Simulation summary

transition-state theory on HSE06-D3(BJ)//r2SCAN+rVV10 gives the etch step (*Si)2(*SiH)Si(OH) + HF(g) → (*Si)2(*SiH)SiF + H2O(g) (HF replacing OH) on Si(100)-(2×1) with one OH and one H on each dimer, all OH on the same side of the dimer row (1.18 nm² surface cell) (remark: r2SCAN+rVV10 missed its lab check on barriers) a log10 of the rate of crossing the barrier in s⁻¹ (from the gas at 1 Torr, per free site, 250 °C) of -1.0, a log10 of the rate of crossing the barrier in s⁻¹ (from the gas at 1 Torr, per free site, 600 °C) of 0.2, a log10 of the rate constant of crossing the barrier in s⁻¹ (from the adsorbed state, 25 °C) of -4.0, a log10 of the rate constant of crossing the barrier in s⁻¹ (from the adsorbed state, 250 °C) of 2.9 and a log10 of the rate constant of crossing the barrier in s⁻¹ (from the adsorbed state, 600 °C) of 6.5.

transition-state theory on r2SCAN+rVV10 gives the etch step (*O)3SiF + CF4(g) → (*O)2SiF2 + *OCF3 (CF4 breaking the Si-O back bond) on low-cristobalite SiO2(101) carrying 4.9 single silanol (≡Si–OH) sites per nm² (1.63 nm² surface cell) (remark: this method missed its lab check on barriers) a log10 of the rate of crossing the barrier in s⁻¹ (from the gas at 1 Torr, per free site, 25 °C) of -51.0, a log10 of the rate of crossing the barrier in s⁻¹ (from the gas at 1 Torr, per free site, 250 °C) of -28.2, a log10 of the rate of crossing the barrier in s⁻¹ (from the gas at 1 Torr, per free site, 600 °C) of -15.9, a log10 of the rate constant of crossing the barrier in s⁻¹ (from the adsorbed state, 25 °C) of -44.2 and a log10 of the rate constant of crossing the barrier in s⁻¹ (from the adsorbed state, 250 °C) of -20.2.

transition-state theory on HSE06-D3(BJ)//r2SCAN+rVV10 gives the reaction SiH2Cl2(g) → SiH2Cl* + Cl* (dissociative adsorption; SiH2Cl goes to the Ge atom and Cl to the Si atom) at the two atoms of one dimer (bare Si and bare Ge) on otherwise H-covered Si(001)-2×1 (2.36 nm² cell) (remark: r2SCAN+rVV10 missed its lab check on barriers) a log10 of the rate of crossing the barrier in s⁻¹ (from the gas at 1 Torr, per free site, 400 °C) of 3.7, a log10 of the rate of crossing the barrier in s⁻¹ (from the gas at 1 Torr, per free site, 600 °C) of 3.2, a log10 of the rate of crossing the barrier in s⁻¹ (from the gas at 1 Torr, per free site, 800 °C) of 2.9, a log10 of the rate of crossing the barrier in s⁻¹ (from the gas at 1 Torr, per free site, 1000 °C) of 2.7, a log10 of the rate constant of crossing the barrier in s⁻¹ (from the adsorbed state, 400 °C) of 10.9 and a log10 of the rate constant of crossing the barrier in s⁻¹ (from the adsorbed state, 600 °C) of 11.1.

transition-state theory on r2SCAN+rVV10 gives the reaction NH2* + H2S → SH* + NH3 (surface group's replacement) on β-Si3N4(10-10) with 4.5 NH2 and 4.5 NH per nm² (1.32 nm² cell) (remark: not checked against measurements) a log10 of the rate of crossing the barrier in s⁻¹ (from the gas at 1 Torr, per free site, 100 °C) of -7.1, a log10 of the rate of crossing the barrier in s⁻¹ (from the gas at 1 Torr, per free site, 200 °C) of -5.3, a log10 of the rate of crossing the barrier in s⁻¹ (from the gas at 1 Torr, per free site, 300 °C) of -4.1, a log10 of the rate of crossing the barrier in s⁻¹ (from the gas at 1 Torr, per free site, 400 °C) of -3.2, a log10 of the rate constant of crossing the barrier in s⁻¹ (from an intermediate, 100 °C) of -1.8 and a log10 of the rate constant of crossing the barrier in s⁻¹ (from an intermediate, 200 °C) of 1.1.